Computed values

## elemental silicon, interstitial Ca (Ca_{i}), charge +1, spin 1/2, about C3v symmetry, nucleus: Si with 4 Si at 2.34 to 2.50 Å and 1 Ca at 2.83 Å, 2.83 Å from the atom with the most spin, mean of 3 alike
r2SCAN on HSE06 geometries results
remark: probably depends on the cell's size; the isotropic part lacks core polarization
²⁹Si a_iso: -2.98 MHz
²⁹Si anisotropic HFCC A_aniso (A∥ = A_iso + 2A_aniso): -4.49 MHz